Calculated properties

We ran r2SCAN on Mn1 Sb2 Ti6 (space group P-62m) and found that its mean Bader basin volume (Ti) is 12.9 Å³, its mean Bader basin volume (Mn) is 22.9 Å³ and its mean Bader basin volume (Sb) is 29.6 Å³. When SiP2O7 (space group P63/m) is calculated with r2SCAN, the mean Bader basin volume (Si) is 2.4 Å³, the mean Bader basin volume (P) is 2.7 Å³ and the mean Bader basin volume (O) is 14.5 Å³. We ran r2SCAN on ScMgAuSn (space group Pmmm) and found that its mean Bader basin volume (Sc) is 11.9 Å³, its mean Bader basin volume (Mg) is 6.5 Å³, its mean Bader basin volume (Au) is 31.4 Å³ and its mean Bader basin volume (Sn) is 30.5 Å³. We ran r2SCAN on Ru5 Sc4 Zr1 (space group P4/mmm) and found that its mean Bader basin volume (Sc) is 10.1 Å³, its mean Bader basin volume (Zr) is 12.7 Å³ and its mean Bader basin volume (Ru) is 22.4 Å³. When In2 La1 Y2 (space group Cmcm) is calculated with r2SCAN, the mean Bader basin volume (La) is 27.1 Å³, the mean Bader basin volume (Y) is 22.8 Å³ and the mean Bader basin volume (In) is 37.2 Å³. We ran r2SCAN+rVV10 on C10H8Br2CdN2 (space group C2/c) and found that its mean Bader basin volume (N) is 14.0 Å³, its mean Bader basin volume (H) is 6.6 Å³, its mean Bader basin volume (Cd) is 16.5 Å³, its mean Bader basin volume (C) is 10.2 Å³ and its mean Bader basin volume (Br) is 38.7 Å³. We ran r2SCAN on Bi3 In1 Pd12 (space group P4/mmm) and found that its mean Bader basin volume (Pd) is 16.6 Å³, its mean Bader basin volume (In) is 14.9 Å³ and its mean Bader basin volume (Bi) is 18.7 Å³. We ran r2SCAN on Cl2 F4 Rb2 Tc1 (space group C2/m) and found that its mean Bader basin volume (Rb) is 26.3 Å³, its mean Bader basin volume (Tc) is 11.2 Å³, its mean Bader basin volume (Cl) is 30.6 Å³ and its mean Bader basin volume (F) is 16.4 Å³. When Ag1 Ge2 Zr2 (space group P4/mbm) is calculated with r2SCAN, the mean Bader basin volume (Zr) is 15.5 Å³, the mean Bader basin volume (Ag) is 20.8 Å³ and the mean Bader basin volume (Ge) is 20.5 Å³. We ran r2SCAN on Ga2 Ni3 Pt4 (space group C2/m) and found that its mean Bader basin volume (Ni) is 10.5 Å³, its mean Bader basin volume (Pt) is 17.2 Å³ and its mean Bader basin volume (Ga) is 10.3 Å³. We ran r2SCAN on Al5 Ba3 (space group P6_3/mmc) and found that its mean Bader basin volume (Ba) is 30.0 Å³ and its mean Bader basin volume (Al) is 28.9 Å³. When Cr1 Pd2 Rh1 (space group P4/mmm) is calculated with r2SCAN, the mean Bader basin volume (Cr) is 10.3 Å³, the mean Bader basin volume (Rh) is 15.9 Å³ and the mean Bader basin volume (Pd) is 15.6 Å³. We ran r2SCAN on Mn5 V4 W1 (space group P4/mmm) and found that its mean Bader basin volume (V) is 11.4 Å³, its mean Bader basin volume (W) is 17.0 Å³ and its mean Bader basin volume (Mn) is 14.0 Å³. We ran r2SCAN on Cu1 Ni3 Sb4 Sr2 (space group P-4m2) and found that its mean Bader basin volume (Sr) is 18.6 Å³, its mean Bader basin volume (Ni) is 16.4 Å³, its mean Bader basin volume (Cu) is 16.0 Å³ and its mean Bader basin volume (Sb) is 26.9 Å³. When Ag1 Cr1 S4 Ti1 (space group I2_12_12_1) is calculated with r2SCAN, the mean Bader basin volume (Ag) is 20.7 Å³, the mean Bader basin volume (Cr) is 10.0 Å³, the mean Bader basin volume (Ti) is 9.1 Å³ and the mean Bader basin volume (S) is 23.7 Å³. When Ca1 Sn4 Sr2 Zn3 (space group P-4m2) is calculated with r2SCAN, the mean Bader basin volume (Sr) is 21.6 Å³, the mean Bader basin volume (Ca) is 14.7 Å³, the mean Bader basin volume (Zn) is 21.7 Å³ and the mean Bader basin volume (Sn) is 36.0 Å³. We ran r2SCAN+rVV10 on CuAu-I-type Ga2SbAs and found that its mean Bader basin volume (Ga) is 18.6 Å³, its mean Bader basin volume (Sb) is 34.7 Å³ and its mean Bader basin volume (As) is 29.8 Å³. We ran r2SCAN on hexagonal Laves phase CeOs2 and found that its mean Bader basin volume (Ce) is 17.5 Å³ and its mean Bader basin volume (Os) is 18.6 Å³. We ran r2SCAN+rVV10 on C2H6AlF4N5 (space group Fdd2) and found that its mean Bader basin volume (Al) is 3.0 Å³, its mean Bader basin volume (C) is 4.7 Å³, its mean Bader basin volume (N) is 15.4 Å³, its mean Bader basin volume (H) is 2.6 Å³ and its mean Bader basin volume (F) is 14.7 Å³. We ran r2SCAN+rVV10 on PuBr3·6H2O (space group P2/c) and found that its mean Bader basin volume (Pu) is 18.4 Å³, its mean Bader basin volume (O) is 17.6 Å³, its mean Bader basin volume (H) is 2.2 Å³ and its mean Bader basin volume (Br) is 40.0 Å³. When Ba2 Cl1 Mn1 O7 Si2 (space group P4bm) is calculated with r2SCAN+U, the mean Bader basin volume (Ba) is 24.0 Å³, the mean Bader basin volume (Mn) is 8.5 Å³, the mean Bader basin volume (Si) is 2.9 Å³, the mean Bader basin volume (O) is 15.6 Å³ and the mean Bader basin volume (Cl) is 25.6 Å³. When Co5 O28 P8 (space group P-1) is calculated with r2SCAN+U, the mean Bader basin volume (Co) is 8.8 Å³, the mean Bader basin volume (P) is 2.8 Å³ and the mean Bader basin volume (O) is 15.5 Å³. We ran r2SCAN on Al1 Pt1 Rh1 Zn1 (space group F-43m) and found that its mean Bader basin volume (Rh) is 18.1 Å³, its mean Bader basin volume (Pt) is 21.5 Å³, its mean Bader basin volume (Zn) is 9.9 Å³ and its mean Bader basin volume (Al) is 5.1 Å³. When Ga1 Te2 Tl1 (space group I4/mcm) is calculated with r2SCAN+rVV10, the mean Bader basin volume (Tl) is 28.5 Å³, the mean Bader basin volume (Ga) is 17.1 Å³ and the mean Bader basin volume (Te) is 38.4 Å³. We ran r2SCAN on TaVGe (space group P-62m) and found that its mean Bader basin volume (Ta) is 16.2 Å³, its mean Bader basin volume (V) is 11.4 Å³ and its mean Bader basin volume (Ge) is 18.5 Å³. We ran r2SCAN+rVV10 on Ag1 Ba1 S3 Tb1 (space group C2/m) and found that its mean Bader basin volume (Ag) is 21.1 Å³, its mean Bader basin volume (Ba) is 25.6 Å³, its mean Bader basin volume (Tb) is 16.1 Å³ and its mean Bader basin volume (S) is 28.0 Å³. When Ag3TaTe2Se2 (space group Cmm2) is calculated with r2SCAN+rVV10, the mean Bader basin volume (Ag) is 23.4 Å³, the mean Bader basin volume (Ta) is 16.4 Å³, the mean Bader basin volume (Te) is 42.3 Å³ and the mean Bader basin volume (Se) is 34.3 Å³. We ran r2SCAN+rVV10 on BaAcGaS4 (space group P21/m) and found that its mean Bader basin volume (Ba) is 27.0 Å³, its mean Bader basin volume (Ga) is 11.6 Å³, its mean Bader basin volume (Ac) is 24.1 Å³ and its mean Bader basin volume (S) is 30.6 Å³. When As4 Bi6 Na1 O20 (space group P-1) is calculated with r2SCAN, the mean Bader basin volume (Na) is 8.5 Å³, the mean Bader basin volume (Bi) is 18.3 Å³, the mean Bader basin volume (As) is 7.7 Å³ and the mean Bader basin volume (O) is 14.7 Å³. We ran r2SCAN+rVV10 on Fe(SCN)2 (space group C2/m) and found that its mean Bader basin volume (Fe) is 10.4 Å³, its mean Bader basin volume (C) is 9.8 Å³, its mean Bader basin volume (N) is 17.7 Å³ and its mean Bader basin volume (S) is 24.7 Å³. When Ag1 Cu7 (space group Pmmm) is calculated with r2SCAN, the mean Bader basin volume (Cu) is 11.8 Å³ and the mean Bader basin volume (Ag) is 15.2 Å³. When Na2MgPo2 (space group Ibam) is calculated with r2SCAN+rVV10, the mean Bader basin volume (Na) is 11.3 Å³, the mean Bader basin volume (Mg) is 7.7 Å³ and the mean Bader basin volume (Po) is 66.4 Å³.